AuSn<sub>2</sub>Sb [#160], V<sub>Sn</sub><sup>0</sup> (site 1 of 2), 28-atom cell by MS-B86bl => DOS within ~0.4 eV of E<sub>F</sub> 0.483 states/eV per atom
Nb<sub>4</sub>WSi<sub>3</sub>(1 0 1) surface [#140], 11.2 Å film by optB88-vdW => vacuum work function 4.38 eV
Hf<sub>8</sub>AlGa<sub>3</sub>S<sub>2</sub> [#1] by GGA-PBEsol => mean atomic volume 18.5 Å3/atom
Cu<sub>2</sub>FeSnS<sub>4</sub>(1 0 0) surface [#121], 5.4 Å film by GGA-PBEsol (remark: not the ground state) => net magnetic moment μ 0.47 μB per atom
Be6NiZn [R-3m], (11-20) surface, 5.5 Å film by GGA-PBEsol => vacuum work function 5.05 eV
ScNiCuSn [F-43m] by DFT-LDA => DOS within ~0.4 eV of E<sub>F</sub> 0.429 states/eV per atom
Ga<sub>5</sub>Al<sub>2</sub>P<sub>3</sub>Sb<sub>4</sub> [#8], Bi<sub>Sb</sub> (site 2 of 4), 1 in 12 by r²SCAN => a-axis lattice constant 7.183 Å, unit-cell parameter b 4.147 Å, lattice constant c 23.86 Å, ⟨d<sub>NN</sub>⟩ (dopant site, 4-fold coordination) 2.663 Å, ΔV/V (per-atom volumes) 0.446 %
Sc<sub>2</sub>TaRh<sub>9</sub> [#123], V<sub>Rh</sub><sup>0</sup> (site 4 of 4), 48-atom cell, from the pure elements by BEEF-vdW (remark: doubtful: it includes the strain energy of another functional's geometry) => formation energy 2.25 eV
InGa<sub>2</sub>P<sub>3</sub>(1 0 0) surface [#5], 11.8 Å film by r²SCAN => electron affinity (EA) 3.89 eV
Ni2GaSi [P4/mmm], (110) surface, 7.9 Å film by MS-PBEl => vacuum work function 4.75 eV
ordered In<sub>0.5</sub>Ga<sub>0.5</sub>S [#15] by r²SCAN => incompressibility 22 GPa
Li2CoCrO4 [P2/m] by GGA-PBEsol => a-axis lattice constant 4.905 Å, unit-cell parameter b 2.828 Å, lattice constant c 4.996 Å